First-principles data

We ran DFT (PBEsol) on Mg3Sc2Rh [P4/mmm] and found that its bulk modulus is 56 GPa. When RhAu2Zn4 [I4/mmm] is calculated with r2SCAN meta-GGA, the density of states within about 0.2 eV of the Fermi level is 0.285 states/eV per atom. When COSe [R3m] (on the lattice of COS) is calculated with HSE06+D3, the calculated smallest direct gap is 5.292 eV. When the calcium tantalum phosphide CaTaP₂ [R3̄m] is calculated with r²SCAN+SOC, the calculated band gap is 0.0 eV. When the Pt-Rh compound Pt₅Rh [P6̄2m] is calculated with SCAN+rVV10, the formation energy is 0.0 eV/atom. We ran r2SCAN meta-GGA on K4CaSnSe2Te2 [Pm] and found that its static dielectric constant is 10. When the La-Pt-Mg compound La₂Pt₂Mg [Immm] is calculated with SevenNet-0 (machine-learned potential) (remark: doubtful: it relaxed to a cell whose proportions differ from the given one's by over 8%), the formation energy is -1.0 eV/atom. We ran DFT (PBEsol) on K3Zn2F7 [I4/mmm] (+2.4% biaxial strain in the (100) plane) and found that its energy relative to the unstrained cell is 5.416 meV/atom and its mean in-plane stress, positive in tension is 2.362 GPa.